Calculated properties

Q: What does r²SCAN give for V_O^{0} in CaCoTeO6 (P312, no. 149) (27-atom cell) (remark: doubtful)?
A: The average DOS within approximately ±0.4 eV of the Fermi level is 0.277 states/eV per atom and the maximum local spin moment is 1.712 μ_B.